RuO4 adsorbed on a full inhibitor layer of butylphosphonic acid (bound by BuPO3H2 → PC4H10O3* + ½ H2; 5.6 per nm²), less one molecule per cell, on bare TiN(100) (1.78 nm² cell) was studied in rev-vdW-DF2//r2SCAN+rVV10 (remark: not checked against measurements; its electronic state is in doubt; the adsorbed precursor is ionized, so this holds only at about one per cell), where its adsorption energy for molecular (undissociated) adsorption, negative if favorable equals -1.06 eV.

MoO2Cl2 adsorbed on a full inhibitor layer of (dimethylamino)trimethylsilane (bound by SiMe3(NMe2) + H* → SiC3H9* + C2H7N; 3.0 per nm²), less one molecule per cell, on hydroxylated monoclinic ZrO2(-111) facet bearing 4.5 bridging OH groups per square nanometer (simulation cell cross-section 1.33 nm²) was studied in HSE06-D3(BJ)//r2SCAN+rVV10 (remark: not checked against measurements; includes a rearrangement of the surface), where its adsorption energy for molecular (undissociated) adsorption, negative if favorable equals -2.25 eV.

HfCl4 adsorbed on a full inhibitor layer of butanal (bound by butanal → C4H7O* + ½ H2; 3.8 per nm²), less one molecule per cell, on clean ruthenium (0001) surface (simulation cell cross-section 1.57 nm²) was studied in rev-vdW-DF2//r2SCAN+rVV10 (remark: not checked against measurements; the inhibitors move aside, over an unknown barrier), where its adsorption energy for molecular (undissociated) adsorption, negative if favorable equals -2.11 eV.

Within optB88-vdW//r2SCAN+rVV10, SiH2I2 adsorbed on methylated amorphous SiO2 with 2.8 × 10¹⁴ Si-CH3/cm² and 1.4 × 10¹⁴ OH/cm² (SiOCH model) (simulation cell cross-section 1.45 nm²) (remark: not checked against measurements; one patch of a glass that a learned potential made; the slab may have a lower form) is found to have an adsorption energy for molecular (undissociated) adsorption, negative if favorable of -0.78 eV.

Tricarbonyl(trimethylenemethane)ruthenium adsorbed on a full inhibitor layer of trimethoxy(propyl)silane (bound by Si(nPr)(OMe)3 → SiC5H13O2* + CH3O*; 1.3 per nm²), less one molecule per cell, on bare C54-TiSi2(001) (1.57 nm² cell) was studied in optB88-vdW//r2SCAN+rVV10 (remark: not checked against measurements; the slab has a lower form), where its adsorption energy for molecular (undissociated) adsorption, negative if favorable equals -3.17 eV.

Bis(tert-butylimido)bis(dimethylamido)molybdenum adsorbed on a full inhibitor layer of acetylacetone (enol) (bound by Hacac → C5H7O2* + ½ H2; 2.7 per nm²) on bare W(110) (1.48 nm² cell) was studied in rev-vdW-DF2//r2SCAN+rVV10 (remark: not checked against measurements), where its adsorption energy for molecular (undissociated) adsorption, negative if favorable equals -0.73 eV.

Tetrakis(ethylmethylamido)hafnium adsorbed on a full inhibitor layer of ethanol (bound by EtOH → C2H5O* + ½ H2; 4.7 per nm²) on bare Cu(111) (1.48 nm² cell) was studied in optB88-vdW//r2SCAN+rVV10 (remark: not checked against measurements), where its adsorption energy for molecular (undissociated) adsorption, negative if favorable equals -0.97 eV.

Within rev-vdW-DF2//r2SCAN+rVV10, MoCl5 adsorbed on a full inhibitor layer of aniline (bound by aniline + OH* → C6H6N* + H2O; 4.2 per nm²) on OH-covered Cu2O(100) (5.6 bridging OH per nm²), a model for native Cu oxide (simulation cell cross-section 1.43 nm²) (remark: not checked against measurements; the adsorbed precursor is ionized, so this holds only at about one per cell) is found to have an adsorption energy for molecular (undissociated) adsorption, negative if favorable of -0.75 eV.

MoF6 adsorbed on a-Si2N2O with NH2, OH and NH surface densities of 1.7, 3.4 and 3.4 nm⁻² (simulation cell cross-section 1.18 nm²) was studied in optB88-vdW//r2SCAN+rVV10 (remark: not checked against measurements; includes a surface proton's move; one patch of a glass that a learned potential made; the slab has a lower form), where its adsorption energy for molecular (undissociated) adsorption, negative if favorable equals -1.17 eV.

(diethylamino)trimethylsilane adsorbed on amorphous HfO2 with 6.7 OH per nm² (1.19 nm² cell) was studied in HSE06-D3(BJ)//r2SCAN+rVV10 (remark: not checked against measurements; one patch of a glass that a learned potential made), where its adsorption energy for molecular (undissociated) adsorption, negative if favorable equals -1.24 eV.

MoOF4 adsorbed on a full inhibitor layer of butanethiol (bound by BuSH → C4H9S* + ½ H2; 5.9 per nm²), less one molecule per cell, on bare Mo(110) (1.54 nm² cell) was studied in optB88-vdW//r2SCAN+rVV10 (remark: not checked against measurements; it binds more strongly between the inhibitors; the adsorbed precursor is ionized, so this holds only at about one per cell), where its adsorption energy for molecular (undissociated) adsorption, negative if favorable equals -1.43 eV.

Within rev-vdW-DF2//r2SCAN+rVV10, bis(ethylcyclopentadienyl)ruthenium adsorbed on a full inhibitor layer of bis(dimethylamino)dimethylsilane (bound by SiMe2(NMe2)2 + 2 H* → SiC4H13N* + C2H7N; 2.0 per nm²), less one molecule per cell, on amorphous WO3 with 4.1 OH/nm² (model of the native oxide on W) (simulation cell cross-section 1.46 nm²) (remark: not checked against measurements; one patch of a glass that a learned potential made) is found to have an adsorption energy for molecular (undissociated) adsorption, negative if favorable of -1.01 eV.

Within HSE06-D3(BJ)//r2SCAN+rVV10, aniline adsorbed on amorphous Ta2O5 with 4.7 OH/nm² (simulation cell cross-section 1.27 nm²) (remark: not checked against measurements; one patch of a glass that a learned potential made; the slab has a lower form) is found to have an adsorption energy for molecular (undissociated) adsorption, negative if favorable of -1.62 eV.

H2 adsorbed on OH-terminated amorphous TiO2 (4.1 groups/nm²) with Mo(CO)5* from Mo(CO)6 adsorption (CO given off as the byproduct) (simulation cell cross-section 1.46 nm²) was studied in r2SCAN+rVV10 (remark: not checked against measurements; one patch of a glass that a learned potential made), where its adsorption energy for molecular (undissociated) adsorption, negative if favorable equals -0.08 eV.

MoO2Cl2 adsorbed on a full inhibitor layer of butylamine (bound by BuNH2 + OH* → C4H10N* + H2O; 3.6 per nm²) on amorphous Al2O3 with 7.2 OH per nm² (1.11 nm² cell) was studied in optB88-vdW//r2SCAN+rVV10 (remark: not checked against measurements; one patch of a glass that a learned potential made; the slab has a lower form), where its adsorption energy for molecular (undissociated) adsorption, negative if favorable equals -0.98 eV.

Within HSE06-D3(BJ)//r2SCAN+rVV10, tricarbonyl(trimethylenemethane)ruthenium adsorbed on a full inhibitor layer of methanesulfonic acid (bound by MeSO3H + NH2* → CH3SO3* + NH3; 3.4 per nm²) on amorphous Si3N4 film surface with NH2 and NH site densities of 4.3 and 4.3 nm⁻², respectively (simulation cell cross-section 1.16 nm²) (remark: not checked against measurements; one patch of a glass that a learned potential made; the slab has a lower form) is found to have an adsorption energy for molecular (undissociated) adsorption, negative if favorable of -0.68 eV.